We ran r²SCAN+rVV10 on the reaction [C7H5O2]* + HfCl4 → Cl* + [C7H5O2]HfCl3 at a full inhibitor layer of benzoic acid (bound by PhCOOH + NH2* → C7H5O2* + NH3; 4.3 per nm²) on amorphous Si3N4 with 4.3 NH2 and 4.3 NH per 100 Å² of surface (simulation cell cross-section 1.16 nm²) (remark: one patch of a glass that a learned potential made; the slab has a lower form) and found that its Bader net atomic charge of the reacting Si at the saddle point is 3.09 e, its Bader net atomic charge of the reacting O at the saddle point is -1.32 e, its Bader net atomic charge of the reacting Hf at the saddle point is 2.48 e and its Bader net atomic charge of the reacting Cl at the saddle point is -0.71 e. When the etch step (*O)3Si(OH) + H2O(g) → (*O)2Si(OH)2 + *OH (H2O breaking the Si-O back bond, with a neighbouring group of the surface as the proton's relay) on α-cristobalite SiO2(101) with 4.9 single silanols per nm² (1.63 nm² cell) is calculated with r²SCAN+rVV10 (remark: charges from the smooth valence density), the partial charge (Bader) on the reacting silicon at the transition state is 3.25 e.